1. (101) surface of α-cristobalite SiO2 with 4.9 Q³ silanols/nm², band of the wag of SiH2 bonded to N and O (mixed with the C-C stretch of CH3 bonded to C; one mode per cell) at the reacting site after the step O-SiMe3* + SiH2(NEt2)2 → O-SiH2(NEt2)* + SiMe3(NEt2) (earlier: SiMe3(NMe2) binds at O-H and loses NMe2 as HNMe2), slab model with a cell area of 1.6 nm²: DFT (PBEsol) (remark: such values missed their lab check in r2SCAN+rVV10; the product may have lower forms) harmonic wavenumber 898 cm-1